Simulation summary

r2SCAN on r2SCAN+rVV10 geometries predicts that a surface N atom (bonded to 3 Ga, and to Si of the adsorbate; 0.1 Å above the adsorbate-free surface's top heavy atom) beside reacted SiH3(NiPr2) (split into C6H16NSi (on Ga and N) and H (on Ga)) on pristine GaN (10-10) facet (coverage 1.01 per nm²) (remark: other products may be lower) has a net Bader charge of the nitrogen atom in the ground state of -1.89 e and a final-state Bader charge of N, including the core-hole charge of -1.51 e.

r2SCAN on r2SCAN+rVV10 geometries predicts that an N atom (in C4H13N2OSn; bonded to 2 C and Sn, and to Ga of the surface) of the adsorbed product of the step O-Sn(NMe2)3* + H2O → O-Sn(NMe2)2(OH)* + HNMe2 (earlier: Sn(NMe2)4 binds at O-H and loses NMe2 as HNMe2) on amorphous InGaZnO4 surface at a coverage of 6.9 OH per nm² (coverage 0.86 per nm²) (remark: one small patch, and a learned potential made the glass; the surface is metastable, as it has a lower form; the product may have lower forms) has a net Bader charge of the nitrogen atom in the ground state of -1.28 e, a final-state Bader charge of N, including the core-hole charge of -1.21 e and a Bader electrons gained by the adsorbate upon core-hole creation (overestimates the charge transfer) of 0.28.